Phosphorus on the selenium site (site 2 of 2) in selenious anhydride (SeO2) (space group Pmc21) (substituted fraction x = 1/8) was studied in r2SCAN+D3(BJ), where its net spin magnetic moment per cell equals 1 μ_B and its maximum local spin moment equals 0.138 μ_B.
Within r²SCAN, vanadium on the chromium site in chromium difluoride dioxide (CrO2F2) (space group P21/c) (substituted fraction x = 1/8) is found to have a net spin magnetic moment per cell of 1 μ_B and a maximum local spin moment of 0.620 μ_B.